Computed values

Calculations on ordered Al1.5In0.5S2Se (Cm) with HSE06 (remark: doubtful: it includes the strain energy of another functional's geometry) yield a mixing energy relative to In2S2Se and Al2S2Se in the I41md structure of -1.974 meV atom⁻¹.